First-principles data

GW (G0W0@PBE) gives GeSnO3 [Amm2] a calculated band gap of 2.27 eV.
r²SCAN gives InAl2NP2 [I-4m2] a calculated band gap of 0.65 eV.